First-principles data

| Crystal | Case | Theory | Remark | Result |
|---|---|---|---|---|
| polar orthorhombic (Pca21) HfO2 with Co on 3.12% of the cation sites and compensating vacancies on 1.56% of the O sites | fully relaxed (zero stress), one Hf31CoO63 SQS realization, single ferroelectric domain, Voigt axes 1 ∥ long lattice vector and 3 ∥ P counted from fluorite | DFT-LDA | not checked against measurements; the gap is narrow, which makes responses unsure | elastic stiffness C44 89 GPa; elastic stiffness C55 91 GPa; elastic stiffness C66 131 GPa |
| Al–N bond cleavage in Al(OH)2(H2O)-NHAl(OH)2(H2O) (AlN cluster model) by two HF molecules in aqueous solution | microsolvated by 3 additional H2O, c(preassociated etchant) = 1 mol/L, entering ligand first adds to the metal center | ωB97M-V/SMD//B3LYP-D4 | this method missed its lab check; rough, as its top isn't a saddle; the metal has fewer neighbors than in many solids, so may react far more easily than its film; the metal may hold too few waters; ωB97M-V's barriers on metals are below measured ones; forms with a further bridge, which can be much lower, were left out | gas-phase electronic contribution to the activation free energy at 25 °C 62.7 kJ mol⁻¹; continuum solvation component of the Gibbs free energy barrier at 25 °C 11.9 kJ mol⁻¹; zero-point vibrational energy (ZPVE) contribution to the Gibbs energy of activation at 25 °C -13.1 kJ mol⁻¹; thermal enthalpy contribution to the Gibbs free energy of activation at 25 °C 1.6 kJ mol⁻¹; −TΔS contribution to ΔG‡ at 25 °C -4.5 kJ mol⁻¹ |
| reaction Rh(acac)(cod)(g) + 63/2 O3(g) → Rh(s) + 11 CO2(g) + 2 CO(g) + 63/2 O2(g) + 19/2 H2O(g) | acac: acetylacetonate, cod: 1,5-cyclooctadiene | CCSD(T) with measured sublimation enthalpies | - | change in enthalpy on reaction, ΔH, at 298 K -115.38 eV |
| amorphous TiO2 with 4.1×10¹⁴ OH/cm² | reaction Ru(tmm)(CO)3 → Ru(tmm)(CO)2* + CO (Ru(tmm)(CO)3 = tricarbonyl(trimethylenemethane)ruthenium) at a full inhibitor layer of pyridine (bound by pyridine + H* → C5H6N*; 1.4 per nm²), 1.46 nm² periodic slab model | optB88-vdW//r2SCAN+rVV10 | not checked against measurements; one patch of a glass that a learned potential made; the reference layer relaxed to a lower form | E(adsorbed products) − E(separated reactants) 0.23 eV |